Computed values

Within PET-MAD-S 1.6 (machine-learned potential), KBeSb [No. 194] is found to have a formation energy per atom of -0.37 eV/atom.
K2NaNiAs2 [No. 72] was studied in PBE, where its formation energy per atom equals -0.31 eV/atom.
Within PBE, B2 NaCl is found to have a formation energy per atom of -1.68 eV/atom. Experimentally, NaCl (rock salt (B1), Fm-3m) has a formation enthalpy of -410.9 kJ/mol, or -2.129 eV/atom (298 K).
Within PET-MAD-S 1.6 (machine-learned potential), AgAl5Se8 [No. 216] is found to have a formation energy per atom of -0.88 eV/atom.
RhCo6Ni5 [No. 156] was studied in r2SCAN (remark: doubtful: it includes the strain energy of another functional's geometry), where its formation energy per atom equals 0.02 eV/atom.
ZnCdAl [No. 99] was studied in revTPSS (remark: doubtful: it includes the strain energy of another functional's geometry), where its formation energy per atom equals 0.12 eV/atom.
Within SCAN, Cd3SSe2 [No. 164] (remark: doubtful: it includes the strain energy of another functional's geometry) is found to have a formation energy per atom of -0.61 eV/atom.
L21 MnCu2In was studied in PW91, where its formation energy per atom equals 0.07 eV/atom.
MgMnS2 [R3m] was studied in PBEsol (remark: not the ground state), where its formation energy per atom equals -0.90 eV/atom.
Within PET-OMat-S (machine-learned potential), Sc2ZrAs2Se2 [No. 47] is found to have a formation energy per atom of -1.25 eV/atom.
Within PBEsol, Ir2NbVO8 [No. 47] is found to have a formation energy per atom of -1.69 eV/atom.
Within vdW-DF-C09, HfZrTiN3 [No. 156] (remark: doubtful: it includes the strain energy of another functional's geometry) is found to have a formation energy per atom of -2.21 eV/atom.
Pt4GeSi3 [No. 6] was studied in r2SCAN, where its formation energy per atom equals -0.63 eV/atom.
Nb2O5 [Pbam] was studied in PBE, where its formation energy per atom equals -2.67 eV/atom. Experiment gives Nb2O5 (α, P2/m) a formation enthalpy of -2.8125 eV/atom (298 K).
Within PBEsol, CoZnO2 [No. 156] (P3m1 order with 17% unlike pairs) (remark: doubtful) is found to have a formation energy per atom of -1.01 eV/atom.
Within PBE, Zn2InAl3O8 [Cm] is found to have a formation energy per atom of -2.23 eV/atom.
Ge2BiInTe5 [No. 160] was studied in LDA, where its formation energy per atom equals -0.17 eV/atom.
Cd6S5Se [P3m1] was studied in PBE (remark: doubtful: it includes the strain energy of another functional's geometry), where its formation energy per atom equals -0.64 eV/atom.
HfTi2SiO8 [C2/m] was studied in vdW-DF-C09 (remark: doubtful: it includes the strain energy of another functional's geometry), where its formation energy per atom equals -3.29 eV/atom.
Cu6Al5 [C2/c] was studied in PBEsol, where its formation energy per atom equals -0.12 eV/atom.
Within WC, PtCuSn2 [P-3m1] is found to have a formation energy per atom of -0.27 eV/atom.
ScB3N4 [No. 44] was studied in rVV10, where its formation energy per atom equals -0.54 eV/atom.
Within PBEsol+D3(BJ), Ga5AlN6 [No. 146] (remark: doubtful: it includes the strain energy of another functional's geometry) is found to have a formation energy per atom of -0.74 eV/atom.
Ni2CuAg [No. 216] was studied in r2SCAN+rVV10 (remark: doubtful: it includes the strain energy of another functional's geometry), where its formation energy per atom equals 0.27 eV/atom.